First-principles data

| Formula | Symmetry | System | Theory | Remark | ³³S principal hyperfine coupling constant of smallest magnitude [MHz] | ³³S principal hyperfine coupling constant of intermediate magnitude [MHz] | Sulfur-33 hyperfine interaction principal value of greatest magnitude [MHz] |
|---|---|---|---|---|---|---|---|
| diamond cubic Si | Fd-3m, No. 227 | complex formed by an Al substitutional and a S substitutional (Al_{Si}–S_{Si}), charge 0, spin 1/2, about Cs symmetry, nucleus: S with 2 Si at 2.30 Å and 1 Al at 2.43 Å, part of the defect, 2.76 Å from the atom with the most spin | HSE06 | the isotropic part lacks core polarization | 171 | 172 | 178 |
| m-HfO2 | - | O-site S (S_{O}), charge -1, spin 1/2, on the O site with 3 Hf at a mean 2.08 Å, about C1 symmetry, nucleus: S with 3 Hf at 2.37 to 2.52 Å and 2 O at 2.66 to 2.70 Å, part of the defect, 2.39 Å from the atom with the most spin | HSE06 | the isotropic part lacks core polarization | -3.34 | -3.69 | -4.13 |